1. La₂MnNZn [P4/mmm], neutral nitrogen vacancy, 30-atom supercell: HSE electronic DOS in a window of about ±0.4 eV centered on the Fermi energy 0.500 states/eV per atom, net spin magnetization integrated over the cell 0.001 Bohr magnetons, maximum spin magnetic moment on a single atom 3.818 Bohr magnetons
2. D022 Pd₃Ta [I4/mmm], palladium-site vanadium (site 1 of 2), site fraction 1/27: HSE electronic DOS in a window of about ±0.4 eV centered on the Fermi energy 0.291 states/eV per atom, DOS spin polarization near EF 1.51 %, net spin magnetization integrated over the cell 2.033 Bohr magnetons, maximum spin magnetic moment on a single atom 1.276 Bohr magnetons
3. MoS₈WZr₂ [Pm], zirconium-site hafnium (site 2 of 2), site fraction 1/8: GFN1-xTB (tight binding) electronic DOS in a window of about ±0.4 eV centered on the Fermi energy 0.505 states/eV per atom
4. N₂PbSiTi₄ [P2/m]: BEEF-vdW (remark: doubtful: the cells may differ in a second way, such as a distortion that only some of them made, so their differences needn't come from the stated change) electronic DOS in a window of about ±0.4 eV centered on the Fermi energy 0.591 states/eV per atom